Computed values

| Compound | Symmetry | System | Functional | Volume [Å³/atom] |
|---|---|---|---|---|
| Ti₂TaC | #194 | at 10 GPa | r2SCAN | 13.6 |